1. SiC (space group F-43m), Si-site Ta at the 30° C-core Shockley partial, Burgers vector 1/6⟨112⟩, line along ⟨110⟩, glide plane (111), core structure: glide set, with its core atoms paired along the line, one defect per 12.3 Å of line: HSE06 on r2SCAN geometries (remark: the same calculation in r2SCAN missed its lab check in Si) binding energy to the dislocation (positive if they attract, Fermi level 0.53 eV above the valence band) 0.95 eV, binding energy to the dislocation (positive if they attract, Fermi level 2.23 eV above the valence band) 1.89 eV